1. a-InGaZnO (In:Ga:Zn = 1:3:6), O atom (bonded to 1 In, 1 Ga and 2 Zn; 3.00 Å from the defect) at interstitial H (charge -1; as H on metal; nearest metals Zn at 1.7 Å, Zn at 1.7 Å, Zn at 2.9 Å, Ga at 3.0 Å and Zn at 3.3 Å): r2SCAN (remark: not checked against measurements; a learned potential made the glass; usually not the lowest form at this charge; includes a lasting rearrangement of the glass; without the cell's charged background, about 0.2 eV higher per unit of positive charge; with the core hole its sign may differ) initial-state O 1s binding-energy shift (relative to its element's mean in the defect-free film) 0.50 eV, initial-state O 1s binding-energy shift (relative to the same atom without the defect) 0.18 eV
2. rhombohedral LiNbO₃ (R3c), Zr_Li center: HSE06 (remark: less sure for a partly filled d or f shell; the host's gap is unsure) transition level above valence band (+3/+2) 4.37 eV, transition level below conduction band (+3/+2) 0.86 eV
3. breakup of free HfCl(NH₂)₃⁺ into the NH₂⁺ fragment ion and its neutral partner HfCl(NH₂)₂: ωB97M-V//ωB97X-D3(BJ) (remark: not checked against measurements) dissociation energy at 0 K 6.96 eV
4. gas-phase reaction BH2(tBu) → BH2 + tBu: a collision-limit estimate on ωB97M(2)//PBE0-D3(BJ) (remark: not checked against measurements) log10 of an upper bound on the high-pressure rate constant in s⁻¹ (200 °C) -25.8, log10 of an upper bound on the high-pressure rate constant in s⁻¹ (300 °C) -18.0, log10 of an upper bound on the high-pressure rate constant in s⁻¹ (400 °C) -12.6
5. TiSi₂ (Fddd), hydrogen atoms inserted at random interstitial positions, c = 11.9/100 per lattice site: PBEsol typical distance from H to the nearest H 3.03 Å, typical distance from H to the nearest Ti 1.83 Å, typical distance from H to the nearest Si 1.79 Å, typical distance from Ti to the nearest Ti 3.18 Å, typical distance from Ti to the nearest Si 2.54 Å, typical distance from Si to the nearest Si 2.50 Å
6. gaseous bis(bis(trimethylsilyl)amido)tin (Sn(hmds)2), C atom (bonded to 3 H and Si; one of 12 alike), free gas-phase molecule: HSE06 ΔSCF on r2SCAN+rVV10 geometries core-level C 1s binding energy (from the vacuum level, calibrated to one measured line) 289.37 eV, core-level C 1s binding-energy shift (relative to C bonded to 4 H in gaseous CH4) -1.47 eV
7. beta-Ga2O3 (C2/m), vacancy of O next to a vacancy of O, on the O site with 3 Ga neighbours at a mean 1.91 Å and the O site with 3 Ga neighbours at a mean 1.87 Å, net spin 1 μB at charge +3 and 0 μB at charge +2, in a metastable form at charge +3: HISS (remark: one charge is never the lowest (negative U); the pair isn't bound at some charges; the host also self-traps holes; such barriers missed their lab check, and real ones can be far lower) classical capture barrier from the configuration-coordinate curves (hole capture at charge +2) 0.00 eV, Marcus capture barrier (hole capture at charge +2) 0.00 eV
8. reaction [AlH(CH3)2]2(g) + 1/2 [NiCl2]2(g) → Ni(s) + Al(CH3)3(g) + Al(CH3)Cl2(g) + H2(g): ωB97M(2) with measured sublimation enthalpies (remark: the same calculation in ωB97M-V missed its lab check) reaction enthalpy at 298 K -1.99 eV
9. gaseous SiCl2(PH3), name: dichloro(phosphine)silicon: B2GP-PLYP-D3(BJ)//ωB97X-D3(BJ) (remark: not checked against measurements) vertical ionization energy 8.51 eV, adiabatic ionization energy 7.73 eV, adiabatic electron affinity (the anion is in loosely held pieces) 0.96 eV, anion vertical detachment energy (the anion is in loosely held pieces) 1.54 eV
10. gas-phase reaction CH2CCHC(CH2)OH → CH2CCHCCH + H2O: optB88-vdW//PBE0-D3(BJ) (remark: the same calculation in ωB97M-V missed its lab check on main-group barriers) activation enthalpy at 298 K (one step) 274.2 kJ/mol
11. C diffusion into the Si-terminated IrSi(011) surface, axes b < a < c, 1.3 C atoms/nm², from its most stable site up to 2.15 Å deep to that 2.15 to 4.3 Å deep: rev-vdW-DF2 + harmonic transition-state theory (remark: not checked against measurements; a whole plane shifted sideways, so it may depend on the slab's size) log10 of the rate constant in s⁻¹ (200 °C) -2.6, log10 of the rate constant in s⁻¹ (300 °C) 0.1, log10 of the rate constant in s⁻¹ (400 °C) 2.0
12. gas-phase dissociative ionization e⁻ + Si(NH2)(NMe2) → Si(NH2)⁺ + NMe2 + 2 e⁻: ωB97M-V//ωB97X-D3(BJ) (remark: not checked against measurements) thermochemical threshold energy at 0 K 10.41 eV
13. gaseous NbF3: PBE0-D3(BJ) (remark: a ground state's spin is unsure) shortest Nb-F distance (centre to ligand) 1.853 Å, longest Nb-F distance (centre to ligand) 1.878 Å, intrinsic atomic orbital charge on the central Nb 1.49 e, Bader charge on the central Nb 2.05 e
14. an O vacancy in a stack of amorphous Al2O3 between Pt(111) electrodes, 2.2 Å from the electrode's outer plane at interface 2, at a site bonded to 2 Al + 1 Pt, 9.9×10¹³ per cm²: HSE06 (remark: one site in one model; run without spin; not checked against measurements) formation energy at the electrode's Fermi level (against O2 molecules) 3.33 eV, scavenging energy to move this site's O into the electrode (negative if favourable) (between the electrode's inner atoms) 4.18 eV, energy to move this site's O to the nearer interface (negative if favourable) 2.17 eV
15. gas-phase dissociation LaCl2(SMe)⁺ (rearranged) → LaCl2 + SMe⁺: ωB97M-V//ωB97X-D3(BJ) (remark: not checked against measurements) dissociation energy at 0 K 4.68 eV
16. the gas-phase reaction Zr(NiPr2)4 → Zr(NHiPr)(NiPr2)3 + propene: r2SCAN-D4//PBE0-D3(BJ) (remark: not checked against measurements) reaction enthalpy at 298 K 21.7 kJ/mol